Compound	System	Functional	Remark	⁶⁷Zn C_Q [MHz]
amorphous indium gallium zinc oxide with an atomic ratio of In:Ga:Zn = 2:1:3	Zn atom (bonded to 4 O; 3.52 Å from the defect) at interstitial H (charge -1; as H on metal; nearest metals Zn at 1.6 Å, In at 1.9 Å, In at 3.1 Å, In at 3.3 Å and Zn at 3.5 Å)	LAK on r2SCAN geometries	such values missed their lab check; a learned potential made the glass; usually not the lowest form at this charge	21.5
amorphous In-Zn oxide (In:Zn = 1:2)	Zn atom (bonded to 3 O and 1 H; to 4 O without the defect; 1.73 Å from the defect) at an O vacancy with one H 3.9 Å away (charge -1; as H on metal; the missing O was bonded to 1 In and 3 Zn; the metals nearest to the vacant site are In at 1.7 Å, Zn at 1.8 Å, In at 2.4 Å, In at 2.5 Å and Zn at 3.2 Å)	HSE06 on r2SCAN geometries	such values missed their lab check; a learned potential made the glass; it may ionize in a larger cell; metals trap two of the electrons, and in HSE06 such forms are almost never as stable as charge +1; includes a lasting rearrangement of the glass	19.6